Computed values

When amorphous InGaZnO4 with an O vacancy, quenched at a rate of 270 K/ps (168-atom supercell, sample 3) is calculated with HSE06 + transition-state theory with r2SCAN prefactors (remark: a learned potential made the glass; not checked against measurements; corrected for the glass's own relaxation), the activation energy for defect diffusion (charge +2, 100–400 °C) is 1.33 eV and the common logarithm of the pre-exponential diffusion constant D₀ in cm² s⁻¹, charge state +2, 100 to 400 °C is -1.8.

We ran HSE06 + transition-state theory with r2SCAN prefactors on oxygen vacancy in amorphous Ga–Zn–O (Ga:Zn = 1:1) (162-atom supercell, sample 6) (remark: a learned potential made the glass; not checked against measurements) and found that its activation energy for defect diffusion (charge +2, 100–400 °C) is 1.57 eV and its common logarithm of the pre-exponential diffusion constant D₀ in cm² s⁻¹, charge state +2, 100 to 400 °C is -2.5.

We ran DD-PBE0 + transition-state theory with r2SCAN prefactors on oxygen vacancy in amorphous In–Ga–O (In:Ga = 1:1) (180-atom supercell, sample 5) (remark: a learned potential made the glass; not checked against measurements) and found that its activation energy for defect diffusion (charge +2, 100–400 °C) is 0.93 eV and its common logarithm of the pre-exponential diffusion constant D₀ in cm² s⁻¹, charge state +2, 100 to 400 °C is -2.2.

We ran HISS + transition-state theory with r2SCAN prefactors on interstitial hydrogen in amorphous indium zinc oxide (In:Zn = 2:1) (168-atom supercell, sample 7) (remark: a learned potential made the glass; the activation energy is too high, to judge by measurements; the highest saddle's energy is only estimated) and found that its activation energy for defect diffusion (charge +1, 100–400 °C) is 1.34 eV and its common logarithm of the pre-exponential diffusion constant D₀ in cm² s⁻¹, charge state +1, 100 to 400 °C is -1.0.